First-principles data

HISS run on RbGaSbH [P3m1], (11-20) surface, 8.7 Å film finished: calculated band gap Eg = 2.2 eV
HSEsol run on Na3BrI2 [No. 71], (0 0 1) face, film thickness 13.3 Å finished: conduction band minimum below the vacuum level = 2.4 eV
HISS run on MnCoPt2Ni2 [No. 10] finished: density of states N(E) averaged over approximately EF ± 0.2 eV = 0.188 states/eV per atom, spin polarization near the Fermi level = -10.41 %, max. atomic spin moment ms = 4.189 μ_B
HSE03 run on La2PTe [No. 59] finished: S-wave velocity of the polycrystalline material = 2.503 km/s, elastic-constant Debye temperature TD = 264.8 K
MS-PBEl run on PrCo2Si2 [No. 139] finished: density of states N(E) averaged over approximately EF ± 0.2 eV = 2.064 states/eV per atom, spin polarization near the Fermi level = 11.88 %, max. atomic spin moment ms = 0.105 μ_B
r²SCAN+rVV10 run on LaCr4Cu3O12 [No. 204], N(O), 1 out of 24 (remark: doubtful: it includes the strain energy of another functional's geometry) finished: substitution energy = 3.5 eV
GW (G0W0 from r²SCAN) run on Ca2HfO4 [Pbam], (100) surface, 8.5 Å film finished: calculated band gap Eg = 4.0 eV
HSE06 run on B19 VPt, (0 0 1) face, film thickness 4.7 Å finished: WF = 5.0 eV
SevenNet-l3i5+D3(BJ) (machine-learned potential) run on ordered In0.875Ga0.125Se0.625S0.375 [No. 156], neutral V(S) (site 3 of 3), 48-atom simulation cell, with respect to the elemental phases finished: formation enthalpy = 2.2 eV
HISS run on TaIr [Pmma], Sc substituting for Ta (site 2 of 2), 1 in 12 finished: density of states N(E) averaged over approximately EF ± 0.4 eV = 0.543 states/eV per atom
r²SCAN run on Ta2NbSb [No. 131], neutral Ta(Nb), 32-site supercell finished: mean outward relaxation of the nearest neighbours around the defect = -0.003 Å, largest host-atom relaxation distance = 0.008 Å
SevenNet-0+D3(BJ) (machine-learned potential) run on Li2MnTeO6 [No. 5] finished: average volume per atom = 11 Å^3/atom